Relaxed structures from a DFT study of the ligand transfer Cl* + Zn(C2H5)2 → C2H5* + ZnCl(C2H5), which hands C2H5 to a top Ga atom (originally bonded to 3 N and 2 Cl) on GaN(0001), with three Cl for every four top Ga atoms

They can include metastable forms and reference structures, such as a clean host or a free molecule. Learned potentials proposed many of the starting structures, and made any amorphous part.

A slab (Cl9Ga48H9N48), relaxed in r2SCAN+rVV10 with the first 57 atoms held:
114
Lattice="11.0056 0 0 -5.5028 9.5311 0 0 0 30" pbc="T T F"
H 1.829 0.009 6
H -0.906 1.589 6
H 1.829 3.167 6
H 7.332 3.187 6
H 4.597 4.766 6
H 7.332 6.345 6
H 1.829 6.364 6
H -0.906 7.943 6
H 1.829 9.522 6
N 7.339 0.003 7.02
N 4.586 1.589 6.954
N 10.085 1.589 7.02
N 1.836 3.18 7.02
N 7.339 3.174 7.02
N -0.917 4.766 6.954
N 4.582 4.766 7.02
N -3.667 6.357 7.02
N 1.836 6.351 7.02
N -0.921 7.943 7.02
N 4.586 7.943 6.954
N -3.667 9.528 7.02
Ga 3.708 0.068 7.603
Ga 0.917 1.589 7.639
Ga 6.341 1.589 7.603
Ga 3.708 3.109 7.603
Ga -1.795 3.245 7.603
Ga 0.838 4.766 7.603
Ga 6.42 4.766 7.639
Ga -1.795 6.286 7.603
Ga 3.708 6.422 7.603
Ga 0.917 7.943 7.639
Ga 6.341 7.943 7.603
Ga 3.708 9.463 7.603
N 3.668 0 9.56
N 9.171 0 9.56
N 0.917 1.589 9.56
N 6.42 1.589 9.56
N -1.834 3.177 9.56
N 3.668 3.177 9.56
N 0.917 4.766 9.56
N 6.42 4.766 9.56
N -1.834 6.354 9.56
N 3.668 6.354 9.56
N -4.586 7.943 9.56
N 0.917 7.943 9.56
Ga 1.834 0 10.198
Ga 7.337 0 10.198
Ga -0.917 1.589 10.198
Ga 4.586 1.589 10.198
Ga 1.834 3.177 10.198
Ga 7.337 3.177 10.198
Ga -0.917 4.766 10.198
Ga 4.586 4.766 10.198
Ga -3.669 6.354 10.198
Ga 1.834 6.354 10.198
Ga -0.917 7.943 10.198
Ga 4.586 7.943 10.198
N 1.844 0.002 12.144
N 7.311 0.017 12.129
N 4.576 1.578 12.144
N 10.085 1.579 12.144
N 1.828 3.184 12.144
N 7.363 3.199 12.147
N 4.591 4.732 12.147
N -0.904 4.762 12.144
N 1.862 6.368 12.129
N 7.305 6.366 12.147
N -0.919 7.912 12.129
N 4.582 7.956 12.144
Ga 9.137 0 12.78
Ga 0.917 1.589 12.779
Ga 6.411 1.626 12.773
Ga -1.804 3.178 12.817
Ga 3.654 3.15 12.817
Ga 0.935 4.795 12.78
Ga 6.42 4.766 12.817
Ga -1.862 6.327 12.774
Ga 3.706 6.343 12.774
Ga 0.917 7.943 12.754
Ga 6.404 7.968 12.818
Ga -1.817 9.501 12.78
N 9.064 0.012 14.726
N 0.917 1.589 14.706
N 6.394 1.676 14.702
N 0.982 4.853 14.726
N -1.896 6.287 14.704
N 3.757 6.334 14.703
N 0.917 7.943 14.682
N -1.791 9.431 14.726
N 3.629 3.105 14.787
N -1.752 3.179 14.786
N 6.42 4.766 14.767
N 6.377 8.013 14.787
Ga 7.223 0.041 15.336
Ga 1.927 6.432 15.336
Ga -0.896 7.823 15.337
Ga 1.87 0.043 15.391
Ga 4.57 1.501 15.442
Ga 10.108 1.536 15.391
Ga 1.78 3.186 15.392
Ga 7.384 3.206 15.406
Ga 4.587 4.71 15.407
Ga -0.833 4.794 15.442
Ga 7.288 6.38 15.407
Ga 4.518 8 15.443
Cl 10.456 0.31 17.293
Cl 5.996 0.354 17.257
Cl 2.759 0.962 17.292
Cl 0.536 3.502 17.291
Cl -0.551 6.614 17.26
Cl 2.806 7.342 17.258
Cl 7.834 3.244 17.531
Cl 4.392 4.304 17.532
Cl 7.032 6.753 17.532

A slab (C4Cl9Ga48H19N48Zn), relaxed in r2SCAN+rVV10 with the first 57 atoms held:
129
Lattice="11.0056 0 0 -5.5028 9.5311 0 0 0 30" pbc="T T F"
H 1.829 0.009 6
H -0.906 1.589 6
H 1.829 3.167 6
H 7.332 3.187 6
H 4.597 4.766 6
H 7.332 6.345 6
H 1.829 6.364 6
H -0.906 7.943 6
H 1.829 9.522 6
N 7.339 0.003 7.02
N 4.586 1.589 6.954
N 10.085 1.589 7.02
N 1.836 3.18 7.02
N 7.339 3.174 7.02
N -0.917 4.766 6.954
N 4.582 4.766 7.02
N -3.667 6.357 7.02
N 1.836 6.351 7.02
N -0.921 7.943 7.02
N 4.586 7.943 6.954
N -3.667 9.528 7.02
Ga 3.708 0.068 7.603
Ga 0.917 1.589 7.639
Ga 6.341 1.589 7.603
Ga 3.708 3.109 7.603
Ga -1.795 3.245 7.603
Ga 0.838 4.766 7.603
Ga 6.42 4.766 7.639
Ga -1.795 6.286 7.603
Ga 3.708 6.422 7.603
Ga 0.917 7.943 7.639
Ga 6.341 7.943 7.603
Ga 3.708 9.463 7.603
N 3.668 0 9.56
N 9.171 0 9.56
N 0.917 1.589 9.56
N 6.42 1.589 9.56
N -1.834 3.177 9.56
N 3.668 3.177 9.56
N 0.917 4.766 9.56
N 6.42 4.766 9.56
N -1.834 6.354 9.56
N 3.668 6.354 9.56
N -4.586 7.943 9.56
N 0.917 7.943 9.56
Ga 1.834 0 10.198
Ga 7.337 0 10.198
Ga -0.917 1.589 10.198
Ga 4.586 1.589 10.198
Ga 1.834 3.177 10.198
Ga 7.337 3.177 10.198
Ga -0.917 4.766 10.198
Ga 4.586 4.766 10.198
Ga -3.669 6.354 10.198
Ga 1.834 6.354 10.198
Ga -0.917 7.943 10.198
Ga 4.586 7.943 10.198
N 1.838 0.002 12.148
N 7.318 0.011 12.128
N 4.584 1.578 12.144
N 10.089 1.584 12.148
N 1.83 3.179 12.149
N 7.369 3.201 12.143
N 4.591 4.726 12.144
N -0.908 4.769 12.145
N 1.852 6.365 12.128
N 7.3 6.369 12.143
N -0.918 7.921 12.128
N 4.578 7.95 12.143
Ga 9.145 0.003 12.781
Ga 0.917 1.588 12.805
Ga 6.427 1.624 12.762
Ga 3.657 3.145 12.82
Ga -1.801 3.182 12.821
Ga 0.932 4.787 12.782
Ga 6.421 4.766 12.811
Ga -1.869 6.342 12.76
Ga 3.695 6.332 12.759
Ga 0.917 7.943 12.76
Ga 6.398 7.969 12.82
Ga -1.823 9.507 12.781
N 9.085 0.01 14.726
N 0.917 1.587 14.735
N 6.439 1.671 14.687
N 0.967 4.835 14.729
N -1.917 6.329 14.685
N 3.728 6.3 14.683
N 0.916 7.944 14.696
N -1.798 9.452 14.726
N 3.647 3.088 14.797
N -1.745 3.201 14.797
N 6.42 4.766 14.753
N 6.354 8.007 14.795
Ga 7.248 0.037 15.344
Ga 1.909 6.414 15.341
Ga -0.905 7.847 15.343
Ga 1.857 0.028 15.425
Ga 4.622 1.496 15.387
Ga 10.103 1.553 15.428
Ga 1.798 3.179 15.421
Ga 7.392 3.219 15.415
Ga 4.593 4.703 15.403
Ga -0.859 4.843 15.385
Ga 7.273 6.381 15.415
Ga 4.489 7.959 15.385
Cl 5.866 0.382 17.222
Cl -0.504 6.481 17.216
Cl 2.894 7.449 17.213
Cl 2.56 0.535 17.438
Cl 10.196 0.682 17.44
Cl 1.007 3.526 17.439
Cl 7.785 3.281 17.539
Cl 4.442 4.355 17.533
Cl 7.029 6.693 17.538
H 3.97 1.954 19.346
H 1.624 5.964 19.401
H -0.367 4.401 19.765
H 5.801 3.58 20.062
C 3.962 2.421 20.336
Zn 2.71 3.897 20.285
C 1.497 5.407 20.337
C 0.018 5.063 20.546
H -0.616 5.956 20.547
H 6.076 1.968 20.707
C 5.389 2.821 20.733
H 3.584 1.655 21.022
H 1.832 6.086 21.129
H -0.148 4.553 21.498
H 5.428 3.233 21.744

A slab (C4Cl9Ga48H19N48Zn), relaxed in r2SCAN+rVV10 with the first 57 atoms held:
129
Lattice="11.0056 0 0 -5.5028 9.5311 0 0 0 30" pbc="T T F"
H 1.829 0.009 6
H -0.906 1.589 6
H 1.829 3.167 6
H 7.332 3.187 6
H 4.597 4.766 6
H 7.332 6.345 6
H 1.829 6.364 6
H -0.906 7.943 6
H 1.829 9.522 6
N 7.339 0.003 7.02
N 4.586 1.589 6.954
N 10.085 1.589 7.02
N 1.836 3.18 7.02
N 7.339 3.174 7.02
N -0.917 4.766 6.954
N 4.582 4.766 7.02
N -3.667 6.357 7.02
N 1.836 6.351 7.02
N -0.921 7.943 7.02
N 4.586 7.943 6.954
N -3.667 9.528 7.02
Ga 3.708 0.068 7.603
Ga 0.917 1.589 7.639
Ga 6.341 1.589 7.603
Ga 3.708 3.109 7.603
Ga -1.795 3.245 7.603
Ga 0.838 4.766 7.603
Ga 6.42 4.766 7.639
Ga -1.795 6.286 7.603
Ga 3.708 6.422 7.603
Ga 0.917 7.943 7.639
Ga 6.341 7.943 7.603
Ga 3.708 9.463 7.603
N 3.668 0 9.56
N 9.171 0 9.56
N 0.917 1.589 9.56
N 6.42 1.589 9.56
N -1.834 3.177 9.56
N 3.668 3.177 9.56
N 0.917 4.766 9.56
N 6.42 4.766 9.56
N -1.834 6.354 9.56
N 3.668 6.354 9.56
N -4.586 7.943 9.56
N 0.917 7.943 9.56
Ga 1.834 0 10.198
Ga 7.337 0 10.198
Ga -0.917 1.589 10.198
Ga 4.586 1.589 10.198
Ga 1.834 3.177 10.198
Ga 7.337 3.177 10.198
Ga -0.917 4.766 10.198
Ga 4.586 4.766 10.198
Ga -3.669 6.354 10.198
Ga 1.834 6.354 10.198
Ga -0.917 7.943 10.198
Ga 4.586 7.943 10.198
N 1.843 0.001 12.145
N 7.312 0.017 12.129
N 4.577 1.579 12.144
N 10.086 1.58 12.144
N 1.829 3.184 12.145
N 7.366 3.199 12.148
N 4.592 4.73 12.147
N -0.905 4.764 12.143
N 1.861 6.367 12.129
N 7.303 6.367 12.146
N -0.918 7.913 12.128
N 4.581 7.955 12.143
Ga 9.138 0.001 12.78
Ga 0.917 1.588 12.783
Ga 6.413 1.627 12.774
Ga 3.654 3.149 12.82
Ga -1.801 3.179 12.818
Ga 0.933 4.794 12.779
Ga 6.422 4.765 12.815
Ga -1.865 6.331 12.77
Ga 3.705 6.34 12.77
Ga 0.917 7.943 12.754
Ga 6.401 7.969 12.82
Ga -1.817 9.503 12.779
N 9.066 0.013 14.725
N 0.917 1.588 14.709
N 6.4 1.677 14.703
N 0.977 4.85 14.725
N -1.903 6.298 14.698
N 3.754 6.325 14.698
N 0.917 7.943 14.683
N -1.79 9.435 14.723
N 3.63 3.101 14.795
N -1.745 3.183 14.79
N 6.423 4.766 14.765
N 6.369 8.013 14.792
Ga 7.227 0.041 15.339
Ga 1.924 6.428 15.333
Ga -0.897 7.827 15.335
Ga 1.868 0.04 15.395
Ga 4.577 1.497 15.441
Ga 10.108 1.537 15.399
Ga 1.779 3.185 15.397
Ga 7.389 3.208 15.408
Ga 4.591 4.707 15.4
Ga -0.84 4.809 15.432
Ga 7.284 6.383 15.409
Ga 4.509 7.995 15.44
Cl -0.534 6.574 17.246
Cl 2.829 7.356 17.241
Cl 5.987 0.357 17.258
Cl 10.415 0.368 17.318
Cl 2.734 0.876 17.312
Cl 0.66 3.503 17.333
Cl 7.864 3.255 17.527
Cl 4.444 4.29 17.533
Cl 7.033 6.748 17.535
H 1.893 5.506 19.366
H 4.155 1.497 19.563
H 4.157 6.602 19.853
H 6.237 2.916 19.955
C 2.383 5.41 20.342
Zn 3.289 3.703 20.388
C 4.298 2.057 20.493
H 2.819 7.558 20.483
C 3.332 6.594 20.572
H 6.36 1.345 20.735
C 5.797 2.285 20.731
H 1.576 5.427 21.082
H 3.881 1.423 21.284
H 3.781 6.563 21.567
H 5.986 2.775 21.688

A slab (C4Cl9Ga48H19N48Zn), relaxed in r2SCAN+rVV10 with the first 57 atoms held:
129
Lattice="11.0056 0 0 -5.5028 9.5311 0 0 0 30" pbc="T T F"
H 1.829 0.009 6
H -0.906 1.589 6
H 1.829 3.167 6
H 7.332 3.187 6
H 4.597 4.766 6
H 7.332 6.345 6
H 1.829 6.364 6
H -0.906 7.943 6
H 1.829 9.522 6
N 7.339 0.003 7.02
N 4.586 1.589 6.954
N 10.085 1.589 7.02
N 1.836 3.18 7.02
N 7.339 3.174 7.02
N -0.917 4.766 6.954
N 4.582 4.766 7.02
N -3.667 6.357 7.02
N 1.836 6.351 7.02
N -0.921 7.943 7.02
N 4.586 7.943 6.954
N -3.667 9.528 7.02
Ga 3.708 0.068 7.603
Ga 0.917 1.589 7.639
Ga 6.341 1.589 7.603
Ga 3.708 3.109 7.603
Ga -1.795 3.245 7.603
Ga 0.838 4.766 7.603
Ga 6.42 4.766 7.639
Ga -1.795 6.286 7.603
Ga 3.708 6.422 7.603
Ga 0.917 7.943 7.639
Ga 6.341 7.943 7.603
Ga 3.708 9.463 7.603
N 3.668 0 9.56
N 9.171 0 9.56
N 0.917 1.589 9.56
N 6.42 1.589 9.56
N -1.834 3.177 9.56
N 3.668 3.177 9.56
N 0.917 4.766 9.56
N 6.42 4.766 9.56
N -1.834 6.354 9.56
N 3.668 6.354 9.56
N -4.586 7.943 9.56
N 0.917 7.943 9.56
Ga 1.834 0 10.198
Ga 7.337 0 10.198
Ga -0.917 1.589 10.198
Ga 4.586 1.589 10.198
Ga 1.834 3.177 10.198
Ga 7.337 3.177 10.198
Ga -0.917 4.766 10.198
Ga 4.586 4.766 10.198
Ga -3.669 6.354 10.198
Ga 1.834 6.354 10.198
Ga -0.917 7.943 10.198
Ga 4.586 7.943 10.198
N 1.843 0.001 12.146
N 7.311 0.018 12.129
N 4.574 1.578 12.144
N 10.086 1.579 12.144
N 1.828 3.184 12.144
N 7.362 3.198 12.149
N 4.591 4.731 12.145
N -0.904 4.762 12.143
N 1.861 6.367 12.127
N 7.306 6.368 12.148
N -0.919 7.911 12.129
N 4.582 7.956 12.144
Ga 9.137 0 12.782
Ga 0.918 1.589 12.781
Ga 6.408 1.625 12.774
Ga -1.803 3.177 12.816
Ga 3.653 3.151 12.817
Ga 0.934 4.795 12.78
Ga 6.42 4.768 12.814
Ga -1.862 6.327 12.775
Ga 3.704 6.342 12.769
Ga 0.918 7.943 12.754
Ga 6.403 7.968 12.821
Ga -1.818 9.5 12.781
N 9.065 0.013 14.728
N 0.919 1.589 14.708
N 6.387 1.673 14.705
N 0.98 4.853 14.725
N -1.895 6.287 14.705
N 3.754 6.331 14.695
N 0.92 7.943 14.681
N -1.791 9.429 14.727
N 3.627 3.107 14.785
N -1.751 3.178 14.787
N 6.419 4.77 14.763
N 6.375 8.013 14.795
Ga 7.225 0.041 15.34
Ga 1.926 6.432 15.335
Ga -0.893 7.823 15.337
Ga 1.87 0.045 15.397
Ga 4.561 1.503 15.446
Ga 10.109 1.536 15.393
Ga 1.778 3.189 15.395
Ga 7.379 3.206 15.389
Ga 4.586 4.712 15.401
Ga -0.833 4.795 15.445
Ga 7.291 6.38 15.41
Ga 4.513 7.995 15.441
Cl 6.044 0.335 17.271
Cl 10.464 0.342 17.305
Cl 2.794 0.979 17.289
Cl 0.554 3.51 17.3
Cl -0.529 6.612 17.257
Cl 2.841 7.346 17.252
Cl 7.838 3.259 17.515
Cl 4.404 4.318 17.528
Cl 7.059 6.753 17.539
H 5.15 2.154 19.294
H -1.753 4.811 19.462
H -1.289 2.33 19.886
C 5.41 2.2 20.357
C -1.417 4.424 20.428
Zn 7.304 2.581 20.467
H -0.332 4.57 20.473
C 9.197 2.954 20.624
H 4.643 4.224 20.676
H 5.227 1.193 20.751
H 3.441 2.968 20.939
C 4.501 3.213 21.064
H -1.858 5.066 21.193
H -1.458 2.604 21.601
H 4.695 3.252 22.138

A slab (C2Cl8Ga48H14N48), relaxed in r2SCAN+rVV10 with the first 57 atoms held:
120
Lattice="11.0056 0 0 -5.5028 9.5311 0 0 0 30" pbc="T T F"
H 1.829 0.009 6
H -0.906 1.589 6
H 1.829 3.167 6
H 7.332 3.187 6
H 4.597 4.766 6
H 7.332 6.345 6
H 1.829 6.364 6
H -0.906 7.943 6
H 1.829 9.522 6
N 7.339 0.003 7.02
N 4.586 1.589 6.954
N 10.085 1.589 7.02
N 1.836 3.18 7.02
N 7.339 3.174 7.02
N -0.917 4.766 6.954
N 4.582 4.766 7.02
N -3.667 6.357 7.02
N 1.836 6.351 7.02
N -0.921 7.943 7.02
N 4.586 7.943 6.954
N -3.667 9.528 7.02
Ga 3.708 0.068 7.603
Ga 0.917 1.589 7.639
Ga 6.341 1.589 7.603
Ga 3.708 3.109 7.603
Ga -1.795 3.245 7.603
Ga 0.838 4.766 7.603
Ga 6.42 4.766 7.639
Ga -1.795 6.286 7.603
Ga 3.708 6.422 7.603
Ga 0.917 7.943 7.639
Ga 6.341 7.943 7.603
Ga 3.708 9.463 7.603
N 3.668 0 9.56
N 9.171 0 9.56
N 0.917 1.589 9.56
N 6.42 1.589 9.56
N -1.834 3.177 9.56
N 3.668 3.177 9.56
N 0.917 4.766 9.56
N 6.42 4.766 9.56
N -1.834 6.354 9.56
N 3.668 6.354 9.56
N -4.586 7.943 9.56
N 0.917 7.943 9.56
Ga 1.834 0 10.198
Ga 7.337 0 10.198
Ga -0.917 1.589 10.198
Ga 4.586 1.589 10.198
Ga 1.834 3.177 10.198
Ga 7.337 3.177 10.198
Ga -0.917 4.766 10.198
Ga 4.586 4.766 10.198
Ga -3.669 6.354 10.198
Ga 1.834 6.354 10.198
Ga -0.917 7.943 10.198
Ga 4.586 7.943 10.198
N 7.366 0.023 12.145
N 4.587 1.549 12.142
N -0.905 1.594 12.141
N 1.85 3.181 12.127
N 7.297 3.19 12.143
N -0.923 4.749 12.128
N 4.58 4.77 12.141
N -3.668 6.351 12.148
N 1.818 6.367 12.124
N 4.587 7.942 12.148
N 1.84 0.003 12.157
N -0.917 7.938 12.15
Ga 0.914 4.765 12.744
Ga 9.202 0.007 12.814
Ga 0.934 1.605 12.781
Ga 6.405 1.588 12.823
Ga 3.695 3.146 12.766
Ga 9.135 3.169 12.754
Ga 6.4 4.785 12.82
Ga -1.828 6.333 12.779
Ga 3.646 6.36 12.77
Ga -4.584 7.941 12.804
Ga 0.93 7.975 12.76
Ga -1.835 9.514 12.85
N 0.965 1.647 14.728
N 3.721 3.115 14.682
N 9.091 3.162 14.678
N 0.909 4.767 14.679
N -1.81 6.28 14.728
N 3.593 6.37 14.711
N 6.42 7.935 14.74
N 0.954 8.011 14.685
N 9.26 0.03 14.789
N 6.4 1.584 14.762
N 6.352 4.816 14.796
N -1.839 9.449 14.837
Ga 1.905 3.238 15.311
Ga -0.905 4.678 15.339
Ga 4.482 4.77 15.328
Ga 1.76 6.373 15.342
Ga -0.866 7.849 15.341
Ga 7.389 0.047 15.388
Ga -0.864 1.673 15.359
Ga 7.272 3.188 15.404
Ga -3.655 6.371 15.429
Ga 4.597 7.913 15.425
Ga -3.7 9.528 15.416
Ga 4.593 1.542 15.591
Cl -0.461 3.253 17.198
Cl 2.871 4.402 17.176
Cl 0.303 6.683 17.192
Cl 7.755 0.11 17.523
Cl 1.096 0.312 17.466
C 4.282 1.493 17.539
Cl 7.132 3.448 17.545
Cl -3.069 6.67 17.5
Cl 4.602 7.163 17.472
H 3.267 1.872 17.663
H -1.694 8.891 17.707
H 4.936 2.218 18.02
C 4.373 0.139 18.228
H -0.104 9.333 18.343
H 3.925 0.187 19.224
